Simulation summary

Q: What does rev-vdW-DF2//r²SCAN+rVV10 give for the reaction Sc* + 3 F* + 2 H(Me2amd)(g) → Sc vacancy + ScF(Me2amd)2(g) + 2 HF(g) (Me2amd = N,N'-dimethylacetamidinate) at a top Sc atom (originally bonded to 6 F) on sixfold-coordinated site on ScF3(100) (surface unit cell of 1.62 nm²) (remark: r2SCAN+rVV10 missed its lab check on which materials etch; includes a rearrangement of the surface; the vacancy's form may be peculiar to r2SCAN+rVV10)?
A: The ΔE_rxn per atom removed (overall reaction) is 4.83 eV.

Q: What does B3LYP-D4/C-PCM give for the aqueous reaction of HF with Si(OH)3–NHSi(NH2)3 (a molecular model of silicon nitride) to cleave the Si–N linkage (explicit solvation by 3 further H2O, 1 mol dm⁻³ etchant, by an associative mechanism) (remark: this method missed its lab check; ωB97M-V's Si-N barriers are far below those from measured etch rates)?
A: The free-energy increase ΔG at 25 °C between the two states identified by ωB97M-V as setting the barrier is 63.5 kJ mol⁻¹.

Task: estimate the RPBE result for Pt3Ge2 (Cmcm) (remark: not checked against measurements; the lattice has imaginary phonons at 295 K in one or more functionals).
Answer: Sharvin conductance per unit area through the (111) plane 0.649 ×10¹⁵ S/m² and average Sharvin conductance per unit area over all plane orientations 0.550 ×10¹⁵ S/m²

Q: What does HISS give for a vacancy of Y in cubic Y2O3 (Ia-3) (on the Y site with 6 O neighbours at a mean 2.28 Å, net spin 0 μB at charge -1 and 1 μB at charge -2, in a metastable form at charge -1) (remark: one charge is never the lowest (negative U); a lower electronic state was found; one charge would lose its carrier to a band; the host also self-traps holes; such barriers missed their lab check, and real ones can be far lower)?
A: The classical hole capture barrier at charge -2 from the configuration coordinate diagram is 0.64 eV.

Q: What does HSE06 on r²SCAN geometries give for a Ga atom (with a share of the trapped electrons; neighbours O at 1.88, 1.97, 2.08 and 2.08 Å; nearest metal Ga at 2.54 Å; 1.65 Å from the defect) at an O vacancy (charge 0; the missing O was bonded to 3 Ga; nearest metals Ga at 1.4 Å, Ga at 1.7 Å, Ga at 2.3 Å, Ga at 3.0 Å and Ga at 3.6 Å) in amorphous Ga2O3 (remark: such values missed their lab check; a learned potential made the glass)?
A: The ⁷¹Ga quadrupolar coupling constant C_Q is -28.3 MHz and the EFG tensor asymmetry is 0.17.

Q: What does HSE06 on r²SCAN geometries give for an O atom (bonded to 1 Ga and 3 Zn; 3.66 Å from the defect) at interstitial H (charge +1; as a hydroxyl; nearest metals Ga at 2.5 Å, Zn at 2.6 Å, Zn at 2.7 Å, Ga at 2.8 Å and Zn at 3.0 Å) in non-crystalline Ga-Zn oxide of metal composition Ga:Zn = 1:2 (remark: such values missed their lab check; a learned potential made the glass; includes a lasting rearrangement of the glass)?
A: The ¹⁷O quadrupole coupling constant (C_Q) is 5.09 MHz.

Task: estimate the PBEsol result for the open step along [11-2] on the Ti-terminated (111) surface of TiN (Fm-3m) ((243) vicinal, unreconstructed one-layer step, 8.9 Å wide terraces, PBEsol lowest-energy edge termination at midpoint chemical potentials, least-coordinated Ti having 3 neighbours, Δn(N) = +1 per period vs. bulk and terraces, Ti site with 4 neighbours within 2.53 Å).
Answer: z − z_bulk (z along the outward normal of the vicinal surface) -0.06 Å, average change from bulk in the lengths of bonds to neighboring atoms -2.4 % and occupied d-band center relative to the Fermi level -2.94 eV

Task: estimate the DD-r²SCAN result for Li on Zn's site next to Li on Zn's site in InGaZnO4 (P2/m) (with its cations ordered, net spin 0 μB at charge 0 and 1 μB at charge -1, in a metastable form at charge -1).
Answer: acceptor ionization energy (0/1-) 1.16 eV and transition level ε(0/1-) measured down from the CBM 2.93 eV

Task: estimate the ωB97X-D3(BJ) result for an intermediate of the proton-transfer (protolysis) reaction PtF6 + CH3SH → Pt(CH3S)F5 + HF in the gas phase (triplet, whose only reacting bonds are the old Pt-F and the new H-F).
Answer: ΔS(298 K, 1 bar) relative to separated reactants -121.3 J/(mol K), length of the shorter additional bond between the reactants (F-S) 2.33 Å, F-S Mayer bond index for the shorter of the additional bonds between the reactant fragments 0.22, F–S bond length for the longer additional bond between the two reactants 2.39 Å, Mayer bond order of the longer additional F-S bond between the two reactants 0.18 and length of the extra fluorine-hydrogen bond connecting the two reaction partners 1.53 Å

Q: What does r2SCAN give for dissolved Y in TaN (P-6m2) (rich limits set by the pure elements or spontaneous vacancies, ignoring other compounds) (remark: this method missed its lab check)?
A: The activation energy for Ta-vacancy-mediated diffusion at equilibrium under Ta-rich conditions, referenced to the most stable site is 6.61 eV and the N-rich equilibrium activation enthalpy of diffusion via V_Ta, with its most stable site as the zero of energy is 3.96 eV.

Q: What does HSE06 (relaxed in HSE06) give for a single H trapped at an O vacancy in amorphous In–Nb–O with an In:Nb cation ratio of 5:1 (remark: a learned potential made the glass; not checked against measurements; leaves out levels buried in the valence band; some of its traps are shallow in r2SCAN, and may ionise in a larger cell)?
A: The standard deviation over sites of the occupied Kohn-Sham defect level, charge -1 is 0.30 eV.

Task: estimate the PBEsol on HSE06 geometries result for Se on Si's site next to Se on Si's site in diamond cubic Si (Fd-3m) (charge +1, spin 1/2, about D3d symmetry, nucleus: Si with 4 Si at 2.35 to 2.37 Å, 3.74 Å from the atom with the most spin, mean of 12 alike) (remark: probably depends on the cell's size; sensitive to the k-mesh).
Answer: atomic spin population (Voronoi partitioning) 0.008 electrons